amorphous HfO2 with 6.7 OH per nm², reaction O-H* + MoO2Cl2 → O-MoO2Cl* + HCl, 1.19 nm² cell by r²SCAN+rVV10 (remark: one patch of a glass that a learned potential made) => length of the new Mo-O bond in the product 1.80 Å
indium gallium zinc oxide in No. 160, Y at the In position, ordered model, neutral by HSE06 (remark: its small supercell probably lowers the symmetry) => Y–O interatomic distance (3 closest O neighbours) 2.24 Å, radial force constant kr between Y and each of its 3 nearest O neighbours 4.5 eV/Å², d(Y–O) for the 4th–6th nearest O atoms 2.28 Å, Y–O stretching force constant for the 4th to 6th nearest O atoms 3.2 eV/Å²
hydroxylated α-cristobalite SiO2(101) (single silanols, 4.9 OH/nm²), N atom (in a molecule with no bond to the surface; bonded to 2 N; accepting 2 H bonds from O) of intact adsorbed benzotriazole, coverage 0.61 per nm² by PBEsol ΔSCF on r²SCAN+rVV10 geometries (remark: not checked against measurements) => core-level N 1s binding-energy shift (relative to N bonded to 2 N in gaseous benzotriazole) 0.16 eV
vacant Si site near the interface between a SiO2 overlayer and Si0.75Ge0.25(001) constrained to the in-plane lattice of Si, 8.9 Å into the Si0.75Ge0.25 from interface 2, at a site bonded to 1 Ge + 3 Si by HSE06 (remark: one site in one model; a nearby site is lower; a lower state of another sort isn't counted; not converged with the cell's size; this method missed its lab check) => U_eff (q = 0) 0.59 eV, U_eff (q = -1) 0.12 eV
an extra Li atom in phosphosilicate glass with one P to eight Si, charge +1, Fermi level at mid-gap, mean over cells' lowest sites by DD-PBE0 on r²SCAN geometries (remark: not checked against measurements; the glass is a bond-switching model) => insertion energy relative to an isolated Li atom -4.17 eV
clean Si(100)-p(2×2) surface with asymmetric dimers, Zr atom (bonded to 4 N, and to 2 Si of the surface) of intact adsorbed Zr(NMe2)4, coverage 0.85 per nm² by r²SCAN ΔSCF on r²SCAN+rVV10 geometries (remark: its lab check passed, but had no case like this; its calibration, in a metal, may not carry over; less sure, as electrons probably drifted into a level that the hole pulls down; less sure for a transition metal in a compound) => Zr 3d5/2 core ionization energy (relative to the vacuum level of the surface with no adsorbate, calibrated using one experimental peak) 185.72 eV
Mo(CO)6 adsorption complex on clean Rh(111), coverage 1.01 per nm², intact by r²SCAN+rVV10 (remark: this method missed its lab check; at best metastable, as a reacted form is lower in r2SCAN+rVV10) => adsorption energy E_ads (negative = exothermic) -0.63 eV
ion-pair production in the gas phase (e + GeH2(AsH3) → AsH3⁺ + GeH2⁻ + e) by CCSD(T)//ωB97X-D3(BJ) (remark: not checked against measurements) => reaction threshold energy from thermochemistry at 0 K 9.27 eV
C2H2 adsorption complex on clean Mo(110), coverage 0.89 per nm², intact by RPBE => shortest C-Mo bond length between adsorbate and surface 2.17 Å
splitting of surface-bound MoO(NH)(OH)Cl2 into surface-bound Mo(NH)(OH)Cl2 and one oxygen adatom on the (001) face of beta-Mo2N terminated by molybdenum and nitrogen by harmonic transition-state theory on RPBE//rev-vdW-DF2 (remark: the program warned about an electronic state) => log10 of the reverse reaction rate per site in s⁻¹ at unit coverages and 300 °C 2.7
GeLaRu in No. 129, r2SCAN structure by HSE06 + Boltzmann transport with a constant mean free path (remark: the same calculation in r2SCAN missed its lab check) => Hall carrier density at 295 K from the absolute value of the average Hall coefficient 2.73 ×10²² cm⁻³, Hall mobility per nanometre of carrier mean free path (T = 295 K) 1.39 cm2/V·s
C11b MoSi2(110)/C11b MoSi2(110) interface containing 7.1 × 10¹⁴ Cl atoms/cm², listed from the bottom up, close-packed rows parallel by r2SCAN (remark: an idealized interface) => electrons lost per unit area by the Cl (Bader analysis, negative if gained) -4.8 e/nm²